At the DFT-PBEsol level, trigonal SrMgS2O8 in P-3m1 shows a K0 of 71 GPa.
According to DFT-r2SCAN, orthorhombic Mg2TaN3 in Cmc21 has a K0 of 132 GPa.
According to DFT-PBEsol, triclinic Ag2CdGeSe2S2 in P1 has a K0 of 55 GPa.
According to DFT-PBEsol, monoclinic La6SbAs3Se2 in C2 has a K0 of 71 GPa.
At the SevenNet-l3i5 (machine-learned potential) level, tetragonal LiGaSe2 in P-4m2 shows a K0 of 36 GPa.
At the PET-OMat-S (machine-learned potential) level, tetragonal LuZrTi2P2 in I4mm shows a K0 of 125 GPa.
At the PET-OMAD-S (machine-learned potential) level, tetragonal ordered Cd0.8Zn0.2S in I-4m2 shows a K0 of 63 GPa.
At the DFT-PBEsol level, tetragonal Mn2PtPd in P4/mmm (remark: not the ground state) shows a K0 of 166 GPa.
At the PET-OMat-S (machine-learned potential) level, tetragonal HfTa2N in P4/nmm shows a K0 of 205 GPa.
At the DFT-PBEsol level, tetragonal ScTiP in P4/nmm shows a K0 of 130 GPa.
According to PET-OMat-S (machine-learned potential), Cd5ZnTe2S2Se2 in Cm has a K0 of 44 GPa.
According to PET-OMat-S (machine-learned potential), PbSi4C5 in Imm2 has a K0 of 178 GPa.
At the rVV10 level, SnPt2S2TeSe3 in Cm shows a K0 of 45 GPa.
At the DFT-r2SCAN level, monoclinic OsSbS in P21/c shows a K0 of 161 GPa.
According to DFT-PBEsol, tetragonal LaInAl3 in I4mm has a K0 of 69 GPa.
At the rVV10 level, trigonal Zr2SnPtS8 in P3m1 shows a K0 of 42 GPa.